| Compound | Space group | Theory | Result | lab value |
|---|---|---|---|---|
| LiGdCl4 | I41/a | r2SCAN shifted to the HSE06 gap | n_o(589 nm) 1.77; refractive index at 589 nm for light polarized along c 1.79 | - |
| RbAuS₂O₈ | P1̄, No. 2 | r2SCAN shifted to the HSE06 gap | n(589 nm) at 47° from the b axis 1.61; refractive index for 589 nm light polarised at an angle of 40° to the a-axis 2.01; refractive index n for 589 nm light polarised at 40° to the c axis 2.05 | - |
| Ga4SnO7 | Pmn21 | r2SCAN shifted to the HSE06 gap | refractive index along the a axis at 589 nm 1.92; refractive index along the b axis at 589 nm 1.90; refractive index at 589 nm for light polarized along c 1.87 | - |
| RbLiTb2S4 | Cmcm | r2SCAN shifted to the HSE06 gap | refractive index along the a axis at 589 nm 2.37; refractive index along the b axis at 589 nm 2.31; refractive index at 589 nm for light polarized along c 2.34 | - |
| Cd₂Ag₃Cl₈ | C2/m, No. 12 | r2SCAN+rVV10 shifted to the HSE06 gap | refractive index for 589 nm light polarised at an angle of 42° to the a-axis 1.94; refractive index along the b axis at 589 nm 2.11; refractive index n for 589 nm light polarised at 45° to the c axis 2.37 | - |
| VIn₂ZnO₆ | P1, No. 1 | r2SCAN+U shifted to the HSE06 gap | RI at 589 nm (close to the ab-plane normal) 2.10; n(589 nm) at 7° from the b axis 2.17; refractive index for 589 nm light polarised at an angle of 23° to the a-axis 2.25 | - |
| Cs2RbGaBi2 | Ibam | r2SCAN shifted to the HSE06 gap + SOC | refractive index along the a axis at 589 nm 2.83; refractive index along the b axis at 589 nm 2.73; refractive index at 589 nm for light polarized along c 3.13 | - |
| Ba2MgNpS5 | Cmc21 | r2SCAN+rVV10 shifted to the HSE06 gap | refractive index along the a axis at 589 nm 2.42; refractive index along the b axis at 589 nm 2.45; refractive index at 589 nm for light polarized along c 2.29 | - |
| B-Ta₂O₅ | - | r2SCAN shifted to the HSE06 gap | refractive index for 589 nm light polarised at an angle of 39° to the a-axis 2.17; refractive index along the b axis at 589 nm 2.22; refractive index n for 589 nm light polarised at 25° to the c axis 2.32 | Ta2O5 (phase not stated): refractive index = 2.28 (at 400 nm) |
| HfCs₂Cl₅F | I4mm, No. 107 | r2SCAN+rVV10 shifted to the HSE06 gap | n_o(589 nm) 1.74; refractive index at 589 nm for light polarized along c 1.70 | - |
| Pb₆SeS₅ | C2/m, No. 12 | r2SCAN+rVV10 shifted to the HSE06 gap | refractive index n for 589 nm light polarised at 24° to the c axis 4.63; refractive index along the b axis at 589 nm 4.63; refractive index for 589 nm light polarised at an angle of 43° to the a-axis 4.64 | - |
| ordered Mg₀.₅Zn₀.₅MoN₂ | P3̄m1, No. 164 | r2SCAN shifted to the HSE06 gap | n_o(589 nm) 3.97; refractive index at 589 nm for light polarized along c 3.07 | - |
| ZnIn2Te2S2 | P1 | r2SCAN+rVV10 shifted to the HSE06 gap | refractive index for 589 nm light polarised at an angle of 32° to the a-axis 2.99; n(589 nm) at 55° from the b axis 3.00; refractive index n for 589 nm light polarised at 32° to the c axis 3.20 | - |
| PuLa₃Rb₄Se₈ | R3̄m, No. 166 | r2SCAN+rVV10 shifted to the HSE06 gap | n_o(589 nm) 2.27; refractive index at 589 nm for light polarized along c 2.12 | - |
| C₄H₅N₃O₅ | P1̄, No. 2 | r2SCAN+rVV10 shifted to the HSE06 gap | refractive index n for 589 nm light polarised at 39° to the c axis 1.45; refractive index for 589 nm light polarised at an angle of 23° to the a-axis 1.93; n(589 nm) at 53° from the b axis 2.12 | - |
| TcAgO₄Br | C2/m, No. 12 | r2SCAN shifted to the HSE06 gap | refractive index n for 589 nm light polarised at 29° to the c axis 4.43; refractive index for 589 nm light polarised at an angle of 15° to the a-axis 2.11; refractive index along the b axis at 589 nm 2.29 | - |
| GaBeTlCl₄ | P2₁/m, No. 11 | r2SCAN+rVV10 shifted to the HSE06 gap | refractive index along the b axis at 589 nm 2.03; refractive index along the a axis at 589 nm 2.07; n(589 nm, E ⊥ ab) 2.08 | - |
| LiK₂PSe₄ | Fddd, No. 70 | r2SCAN+rVV10 shifted to the HSE06 gap | refractive index along the a axis at 589 nm 2.15; refractive index along the b axis at 589 nm 2.23; refractive index at 589 nm for light polarized along c 2.18 | - |
| MnTiS4 | C2/m | r2SCAN+rVV10 shifted to the HSE06 gap | refractive index along the b axis at 589 nm 3.69; refractive index n for 589 nm light polarised at 31° to the c axis 3.57; refractive index for 589 nm light polarised at an angle of 57° to the a-axis 3.95 | - |
| C₄H₃N₃O₄ | P2₁/c, No. 14 | r2SCAN+rVV10 shifted to the HSE06 gap | refractive index along the b axis at 589 nm 1.65; refractive index for 589 nm light polarised at an angle of 9° to the a-axis 1.84; RI at 589 nm (close to the ab-plane normal) 2.18 | - |
| MoPmBa₂O₆ | C2/m, No. 12 | r2SCAN+U shifted to the HSE06 gap | refractive index at 589 nm for light polarized along c 2.26; refractive index along the b axis at 589 nm 2.27; refractive index n at 589 nm for polarisation normal to (100) 2.31 | - |
| Cr2MoO8 | Cm | r2SCAN+U+rVV10 shifted to the HSE06 gap | refractive index n for 589 nm light polarised at 13° to the c axis 2.36; refractive index along the b axis at 589 nm 2.57; refractive index for 589 nm light polarised at an angle of 11° to the a-axis 2.64 | - |
| PdCuP₂O₇ | C2, No. 5 | r2SCAN shifted to the HSE06 gap | refractive index for 589 nm light polarised at an angle of 27° to the a-axis 1.66; refractive index n for 589 nm light polarised at 49° to the c axis 1.99; refractive index along the b axis at 589 nm 2.01 | - |
| AuAg₂CsS₂ | C2/m, No. 12 | r2SCAN+rVV10 shifted to the HSE06 gap | refractive index n for 589 nm light polarised at 11° to the c axis 2.32; refractive index along the b axis at 589 nm 2.46; refractive index for 589 nm light polarised at an angle of 13° to the a-axis 2.64 | - |
| MnSrOS | Cmc2₁, No. 36 | r2SCAN shifted to the HSE06 gap | refractive index along the a axis at 589 nm 2.24; refractive index along the b axis at 589 nm 2.10; refractive index at 589 nm for light polarized along c 2.10 | - |
| TlHS₄ | P1̄, No. 2 | r2SCAN+rVV10 shifted to the HSE06 gap | refractive index for 589 nm light polarised at an angle of 48° to the a-axis 2.27; n(589 nm) at 39° from the b axis 2.46; refractive index n for 589 nm light polarised at 39° to the c axis 2.76 | - |
| Sc(OH)I₂·5H₂O | P1̄, No. 2 | r2SCAN+rVV10 shifted to the HSE06 gap | refractive index for 589 nm light polarised at an angle of 13° to the a-axis 1.70; n(589 nm) at 44° from the b axis 1.71; n(589 nm) at 47° from the b axis 1.75 | - |
| H₅O₇InP₂ | P6₃mc, No. 186 | r2SCAN+rVV10 shifted to the HSE06 gap | n_o(589 nm) 1.63; refractive index at 589 nm for light polarized along c 1.59 | - |
| ordered AgInTe₁.₅S₀.₅ | C2, No. 5 | r2SCAN+rVV10 shifted to the HSE06 gap | refractive index n for 589 nm light polarised nearly normal to the b–c plane 3.30; refractive index along the b axis at 589 nm 3.34; refractive index n for 589 nm light polarised at 6° to the c axis 3.36 | - |
| GdNaSiS₄ | P2₁, No. 4 | r2SCAN shifted to the HSE06 gap | n(589 nm, E ⊥ ab) 2.21; refractive index along the b axis at 589 nm 2.25; refractive index along the a axis at 589 nm 2.31 | - |
| HfMgTl₂O₆ | R3, No. 146 | r2SCAN shifted to the HSE06 gap | n_o(589 nm) 2.42; refractive index at 589 nm for light polarized along c 2.24 | - |
| Cs2CaMgAs2 | Ibam | r2SCAN+rVV10 shifted to the HSE06 gap | refractive index along the a axis at 589 nm 2.79; refractive index along the b axis at 589 nm 2.72; refractive index at 589 nm for light polarized along c 2.80 | - |